First-principles data

Calculations on EuPd<sub>2</sub> (space group Fd-3m) with r2SCAN yield a real part of the dielectric constant at a wavelength of 633 nm of 0.11 and an imaginary permittivity ε″ at 633 nm of 21. Calculations on Y<sub>2</sub>Cu (space group Pnma) with r2SCAN yield a real part of the dielectric constant at a wavelength of 633 nm of -3.0 and an imaginary permittivity ε″ at 633 nm of 17. Calculations on Ba<sub>2</sub>Sr<sub>4</sub>Bi<sub>3</sub>O<sub>2</sub> (space group I4/mmm) with r2SCAN+rVV10 yield a real part of the dielectric constant at a wavelength of 633 nm of 6.5 and an imaginary permittivity ε″ at 633 nm of 0.51. With r2SCAN, we obtain for YGa3 (space group R-3m) a real part of the dielectric constant at a wavelength of 633 nm of -14 and an imaginary permittivity ε″ at 633 nm of 33. Calculations on Ca<sub>2</sub>Ni<sub>3</sub>Ge<sub>5</sub> (space group Ibam) with r2SCAN yield a real part of the dielectric constant at a wavelength of 633 nm of -2.7 and an imaginary permittivity ε″ at 633 nm of 15. With r2SCAN, we obtain for TiIrZn<sub>3</sub> (space group P2<sub>1</sub>/m) a real part of the dielectric constant at a wavelength of 633 nm of 0.92 and an imaginary permittivity ε″ at 633 nm of 26. Calculations on tantalum dihydride (space group Fm-3m) with r2SCAN yield a real part of the dielectric constant at a wavelength of 633 nm of -2.1 and an imaginary permittivity ε″ at 633 nm of 16. With r2SCAN, we obtain for Sr<sub>2</sub>Pd<sub>3</sub>AgSn<sub>4</sub> (space group P-4m2) a real part of the dielectric constant at a wavelength of 633 nm of -11 and an imaginary permittivity ε″ at 633 nm of 9.0.